DFT results

With r²SCAN+rVV10, we obtain for non-crystalline Ge₅Te₈₈Se₇ (remark: a learned potential made the glass; its conductivities tend to be high) an amorphous limit of thermal conductivity (Cahill–Pohl) at 300 K of 0.23 W/(m·K), a Cahill-Pohl lower limit to the thermal conductivity at high T of 0.23 W/(m·K), a longitudinal acoustic velocity of 2.17 km s⁻¹ and a shear-wave velocity VS of 1.15 km s⁻¹. With r²SCAN with HSE06's shift, we obtain for non-crystalline Si₄₁C₅N₂₅H₂₉ (at.%, 1.886 g/cc) (remark: a learned potential made the glass; this method failed a lab check: refractive index) an index of refraction (n) for 633 nm light of 2.372. With r²SCAN+rVV10, we obtain for non-crystalline 58.8GeO₂·28.2SiO₂·13La₂O₃ (remark: a learned potential made the glass) a mass per unit volume of 4.190 g/cm^3, an elastic modulus of 64.472 GPa, a mean cationic coordination number ⟨CN⟩ of 4.812, an average distance between bonded atoms of 1.991 Å and a formation energy of -2.498 eV/atom. With r²SCAN+rVV10, we obtain for non-crystalline In₈Te₂₀Se₇₂ (remark: a learned potential made the glass; this method failed its lab check; its conductivities tend to be low) a κAF at 600 K of 0.140 W/(m·K). Calculations on non-crystalline (HfO₂)₀.₈₈(ZrO₂)₀.₁₂ with r²SCAN (remark: a learned potential made the glass) yield an ε(0) of 20.335. Calculations on non-crystalline As₄₇Se₅₃ with r²SCAN+rVV10 (remark: a learned potential made the glass) yield a volumetric mass density of 4.41 g/cm^3. Calculations on amorphous Y48Zr30Al22 oxide with r²SCAN (remark: a learned potential made the glass) yield an ε(0) of 17.921. With r²SCAN+rVV10, we obtain for non-crystalline 45.9SiO₂·36.5TiO₂·17.6Nb₂O₅ (remark: a learned potential made the glass) an ε∞ of 3.48 and a static permittivity εs of 11.6. With r²SCAN, we obtain for amorphous Al63Hf22Ti10La5 oxide (remark: a learned potential made the glass) an ε(0) of 13.349. Calculations on non-crystalline 29Al₂O₃·38.7TiO₂·32.3HfO₂ with r²SCAN+rVV10 (remark: a learned potential made the glass) yield an ε∞ of 3.99 and a static permittivity εs of 15.2. With r²SCAN, we obtain for an interstitial F atom (Fᵢ) in non-crystalline Ge₃₃.₃₃O₆₆.₆₇ (at.%) (mean over sites) (remark: the same calculation in HSE06 failed its lab check; a learned potential made the glass) an ε(1-/0) − Ev of 0.93 eV. With r²SCAN+rVV10, we obtain for non-crystalline 75Al₂O₃·25P₂O₅ (remark: a learned potential made the glass) an ε∞ of 2.59 and a static permittivity εs of 6.80. With r²SCAN+rVV10, we obtain for non-crystalline Ge₁₅Te₇₈Se₇ (remark: a learned potential made the glass) a harmonic specific heat at 500 K of 0.213 J g⁻¹ K⁻¹ and a harmonic specific heat at 600 K of 0.214 J g⁻¹ K⁻¹. Calculations on non-crystalline Ge₈Te₆₀S₃₂ with r²SCAN+rVV10 (remark: a learned potential made the glass; this method failed its lab check; its conductivities tend to be low) yield a κAF at 100 K of 0.128 W/(m·K), a κAF at 150 K of 0.133 W/(m·K), a κAF at 200 K of 0.135 W/(m·K), a κAF at 250 K of 0.137 W/(m·K), a κAF at 400 K of 0.138 W/(m·K) and a κAF at 500 K of 0.138 W/(m·K). With r²SCAN+rVV10, we obtain for non-crystalline (In₂O₃)₀.₆₂(Ga₂O₃)₀.₃₈ (remark: a learned potential made the glass; this method failed its lab check; its conductivities tend to be low) an Allen–Feldman thermal conductivity κAF at 300 K of 0.793 W/(m·K) and a thermal diffusivity a (T = 300 K) of 0.313 mm²/s. Calculations on non-crystalline As₅Se₅₁S₄₄ with r²SCAN+rVV10 (remark: a learned potential made the glass) yield a harmonic specific heat at 100 K of 0.270 J g⁻¹ K⁻¹, a harmonic specific heat at 150 K of 0.328 J g⁻¹ K⁻¹, a harmonic specific heat at 200 K of 0.362 J g⁻¹ K⁻¹, a harmonic specific heat at 250 K of 0.382 J g⁻¹ K⁻¹, a harmonic specific heat at 300 K of 0.394 J g⁻¹ K⁻¹ and a harmonic specific heat at 400 K of 0.408 J g⁻¹ K⁻¹.